Simulation summary

- Zn8Pt3 in C2/m: r²SCAN elastic tensor component C44 87.7 GPa, elastic tensor component C55 53.5 GPa, elastic tensor component C66 66.6 GPa, elastic tensor component C15 -14.9 GPa, elastic tensor component C25 -22.6 GPa, elastic tensor component C35 25.8 GPa